Within RPBE//r2SCAN+rVV10, the reaction O-AlMe2* + Me2NNH2 → O-AlMe(NHNMe2)* + CH4 (co-reactant's ligand exchange; following O-H* + AlMe3 → O-AlMe2* + CH4; the grafted Al is bonded to one O and one OH of the surface) on α-cristobalite SiO2(101) with 4.9 single silanols per nm² (1.63 nm² cell) (remark: r2SCAN+rVV10 missed its lab check on barriers) is found to have an activation barrier (from the adsorbed state) of 0.93 eV, a transition-state energy (relative to the separated reactants) of 0.40 eV and a reverse barrier (from the adsorbed products) of 0.73 eV.